Calculated properties

| Crystal | Case | Method | Remark | net number of Ni atoms deposited per unit area per cycle at 300 °C [atoms/nm²] | net number of Si atoms deposited per unit area per cycle at 300 °C [atoms/nm²] |
|---|---|---|---|---|---|
| thermal ALD of NiSi on Ni/Si-terminated NiSi(010) (axes b < a < c) from Ni(Me-amd)2, then SiH₂Cl₂ | doses: 10 Pa for 2 s then 100 Pa for 10 s, with 5 s purges, Me-amd: N,N'-dimethylacetamidinate | a mean-field microkinetic model on optB88-vdW//rev-vdW-DF2 (worse than guessing on published processes) | this model missed its lab check; growth from the precursor alone may be false; the precursor already loosens a ligand as it lands; the model has no sink for the precursor's carbon, so any that stays limits growth; some by-products' volatility is assumed; saturation is unsure, as dense layers rebuild the surface; unlimited, CVD-like growth from an endless supply of gas, with solid C favoured | 41 | 41 |